DFT results

| crystal | symmetry | system | method | total magnetic moment per atom [μB per atom] |
|---|---|---|---|---|
| Ga2MnMo3C2(11-20) surface | P3m1 | film thickness 6.0 Å | DFT-PBEsol | 0.32 |
| VTi2HfSe8 | P2/m | freestanding sheet, 1 layer thick | rVV10 | 0.10 |
| FeSr2O3Br | P4/nmm | freestanding sheet, 1 layer thick | HSE06+D3(BJ) | 0.71 |
| L12 GaFe3 | - | - | r2SCAN-L | 1.76 |